First-principles data

| compound | space group | functional | formation energy [eV per atom] |
|---|---|---|---|
| CdAgPt2In2 | P-4m2 | HSE | -0.4 |
| Cs3Ag2Cl2Br3 | I4/mmm | rMS-RPBEl | -1.2 |